Formula; Case; Theory; Remark; Result
Mo(110) at a terrace loading of 0.9 Br/nm²; etch step *MoBr3 + *Br → MoBr4(g) (the Mo is an adatom, and takes Br from the terrace), 1.12 nm^2 surface supercell; RPBE//r2SCAN+rVV10; "not checked against measurements; the initial surface has a lower form"; reaction energy to the adsorbed product in its most stable configuration found 0.22 eV
on Ru(10-11), the step Ru(cyclo-C(CH2CH2)CHCHCHCH)(a) → Ru(a) + cyclo-C(CH2CH2)CHCHCHCH(a); -; rev-vdW-DF2; this method puts whole depositions too far uphill; reaction energy E_rxn, non-interacting separate adsorbates -0.20 eV